Q: What does r2SCAN+rVV10 give for ZrVSe₂Te₂ (P2/m) (in the ZrHfSe₂Te₂ lattice)?
A: The mean nearest-neighbour distance is 2.685 angstrom and the V-site bond length averaged over the 6 nearest neighbours is 2.725 angstrom.

Task: estimate the PBEsol result for Ta₂NbWRu₂ (Cmmm).
Answer: electrical resistivity at 300 K 30 micro-ohm cm

Q: What does r2SCAN give for Ca₄MgZnO₆ (C2/m)?
A: The ρ is 3.908 g cm⁻³, the mean nearest-neighbour distance is 2.276 angstrom, the lattice parameter a is 16.86 angstrom, the b lattice parameter is 3.266 angstrom, the unit-cell parameter c is 5.667 angstrom and the conventional unit cell angle β is 109.5 degrees.

Task: estimate the HSE06 result for BaRh₃B₂ (P6/mmm) (under biaxial strain of -2% in the (0001) plane).
Answer: lowest optical phonon frequency at Γ (imaginary shown as negative) 92.54 cm⁻¹

Task: estimate the optB88-vdW result for ZrTaC₂ (P4mm) (remark: doubtful: it includes the strain energy of another functional's geometry).
Answer: enthalpy of formation -0.9 eV/atom

Task: estimate the r2SCAN result for AuAlO₂ (Pna2₁).
Answer: atomic volume 14 A^3/atom

Q: What does PBEsol give for In₃Al₂As₂Sb₃ (R3m)?
A: The atomic volume is 30 A^3/atom.

Task: estimate the HSE06 result for AuSnSb (P3m1) (at 3 GPa).
Answer: lowest optical phonon frequency at Γ (imaginary shown as negative) 97.68 cm⁻¹

Task: estimate the r2SCAN result for TaRe (Pm3̄m) (in the TaMn lattice).
Answer: density of states within about 0.2 eV of the Fermi energy 0.198 states/eV per atom and Fermi velocity averaged over the Fermi surface 10.13 10⁵ m/s

Task: estimate the HSE06 result for Na₄H₃F (I4/mmm).
Answer: computed VBM–CBM gap 5.1 eV

Q: What does PET-OMat-S (machine-learned potential) give for TaMo7 (I4/mmm)?
A: The atomic volume is 16 A^3/atom.

Task: estimate the PBEsol result for CaB₂TiO₆ (R3̄c).
Answer: enthalpy of formation -2.9 eV/atom

Q: What does r2SCAN+D3(BJ)-ATM give for BaZnMgTe3 (Cmcm)?
A: The average electron effective mass is 0.22 m₀.

Q: What does r2SCAN+SOC give for TaVGe₂Si₂ (C2/m)?
A: The density of states within about 0.2 eV of the Fermi energy is 0.325 states/eV per atom.

Q: What does r2SCAN give for In₂GaAlSe₄ (C2) (under biaxial strain of +3% in the (001) plane)?
A: The atomic volume is 28 A^3/atom.

Task: estimate the HSE06 result for Ag2CdSiSSe3 (Cm) (+1% biaxial strain in the (001) plane).
Answer: computed lowest direct band-gap energy E_dir 1.545 eV, energy relative to the unstrained structure 0.882 meV per atom and average in-plane stress (σxx + σyy)/2 (tensile > 0) 0.556 GPa